Calculated properties

hydroxylated (101) face of α-cristobalite SiO2 with 4.9 OH nm⁻² present as single silanols, band of the C-C stretch of CH3 bonded to C (one mode per cell) at the reacting site after the step O-MoCl4* + AlEt3 → O-MoEtCl3* + AlEt2Cl (earlier: MoCl5 binds at O-H and loses Cl as HCl), 1.6 nm² cell by DFT (PBEsol) (remark: another conformer than in r2SCAN+rVV10; the product may have lower forms) -> mean length of the stretching bonds 1.521 Å
β-Si3N4(0001) with 6.0 NH2 and 6.0 NH per nm², band of the N-H stretch of hydrogen-bonded NH bonded to two Si (one mode per cell) at the reacting site after the step N-H* + HfI4 → N-HfI3* + HI, 1.5 nm² cell by DFT (PBEsol) (remark: the product may have lower forms) -> mean length of the stretching bonds 1.061 Å
otherwise H-covered Si(110), band of the Si-H stretch of SiH bonded to three Si (the higher in wavenumber of 2 such; 3 modes per cell) at the reacting site after the step GaCl3(g) → GaCl2* + Cl* (at two bonded surface atoms (bare Si and bare Si)), 1.3 nm² cell by rev-vdW-DF2 (remark: the product may have lower forms) -> mean length of the stretching bonds 1.502 Å